DFT results

Q: What does DFT-LDA give for BaAu2Ge2 (I4/mmm)?
A: The ΔHf is -0.55 eV atom⁻¹.

Q: What does GGA-PBEsol give for Ir2LaZr2 (I4/mmm) (remark: without LO-TO splitting)?
A: The top zone-centre optical mode is 231 cm^-1.

Q: What does SOGGA give for Sr3CaAu2Sb2 (P-4m2)?
A: The hole conductivity effective mass (directional harmonic mean) is 0.088 m0, the Voigt–Reuss–Hill shear modulus is 26.60 GPa, the VRH-averaged elastic modulus E is 66.81 GPa, the maximum zone-centre vibrational frequency of the computational cell is 177.6 cm^-1, the energy of mixing ΔE_mix (reference states: Sr2AuSb and Ca2AuSb, both in space group Fm-3m) is 7.975 meV/atom and the Hill-averaged Poisson ratio is 0.256.

Q: What does WC give for AlOSc2 (P6_3/mmc)?
A: The D(E) averaged from about 0.2 eV below to about 0.2 eV above EF is 0.411 states/eV per atom.